CdTe (110) [F-43m] on Na3OCl (100) [Pm-3m]
functional: r2SCAN+rVV10
work of separation: 0.734 J m-2
shortest interfacial contact distance: 2.18 Å
dipole potential step across the interface: 1.51 eV

Cu2CdSiSe4 (010) [Pmn21] on Si (111) [Fd-3m]
functional: r2SCAN+rVV10
shortest interfacial contact distance: 2.26 Å

ErMg (110) [Pm-3m]/GeTe (11-20) [R3m] interface
functional: r2SCAN+rVV10 with HSE06 band edges
remark: this method failed a lab check: a barrier's change between two metals on one substrate; 4f levels left out
E_c − E_F at the interface: 0.635 eV

InOCl/CdI2 bilayer
functional: r2SCAN+rVV10 with HSE06 band edges
remark: this method failed a lab check: barrier for holes
barrier height for holes going from the bottom layer to the top layer: 2.08 eV

Au (111) [Fm-3m]/AlP (111)A [F-43m] interface
functional: r2SCAN+rVV10 with HSE06 band edges
remark: this method failed a lab check: a barrier's change between two metals on one substrate
E_c − E_F at the interface: 1.09 eV
E_F − E_v at the interface: 1.18 eV

PtS2/BiOI bilayer
functional: r2SCAN+rVV10 with HSE06 band edges
barrier height for electrons going from the bottom layer to the top layer: 0.523 eV

In0.25Al0.75P/GaAs0.8125Sb0.1875 on GaAs(001)
functional: HSE06+SOC
barrier height for electrons going from the first layer to the second layer: 0.0762 eV
barrier height for holes going from the first layer to the second layer: -1.14 eV
computed bandgap of the first layer: 2.05 eV
computed bandgap of the second layer: 0.989 eV

V (110)/1L-SnS2
functional: r2SCAN+rVV10
remark: the sheet didn't stay whole
W_ad (unrelaxed): 8.55 J m-2
interfacial spacing: 1.68 Å
contact work function: 5.00 eV
vacuum level shift on adding the 2D layer: 1.13 eV

P63mc MgTe(10-10) on Pm-3m SrTiO3(100), fit 2
functional: r2SCAN+rVV10
work of separation: 0.932 J m-2
shortest interfacial contact distance: 2.02 Å
dipole potential step across the interface: 1.70 eV

Fd-3m MgRh2O4(110) on P42/mnm GeO2(110), fit 2
functional: r2SCAN+rVV10
work of separation: 2.13 J m-2
shortest interfacial contact distance: 1.85 Å
dipole potential step across the interface: -1.89 eV

Fm-3m NaF(100) on I-43d Th3P4(100)
functional: r2SCAN+rVV10 with HSE06 band edges
barrier height for holes going from the film to the substrate: -5.63 eV
barrier height for electrons going from the substrate to the film: 2.66 eV

La2Hf2O7 (110) [Fd-3m]/ErNiSb (110) [F-43m] interface
functional: r2SCAN+rVV10 with HSE06 band edges
remark: 4f levels left out
barrier height for holes going from the film to the substrate: -4.58 eV
barrier height for electrons going from the substrate to the film: 0.924 eV